{"compound": "GaAs(110), with one OH on each top Ga and one H on each top As", "system": "reaction O-H* + Hf(NMe2)4 → O-Hf(NMe2)3* + HNMe2 (first ligand exchange), 1.35 nm² cell", "method": "rev-vdW-DF2//r2SCAN+rVV10", "remark": "r2SCAN+rVV10 missed its lab check on barriers; a barrierless path may exist; a lower path may exist", "transition-state energy relative to the adsorbed state [eV]": 0.01, "energy of the transition state above the separated reactants [eV]": -1.05, "reverse barrier from the adsorbed products [eV]": 0.76, "overall energy barrier including desorption (largest rise from any state to a later one) [eV]": 0.59}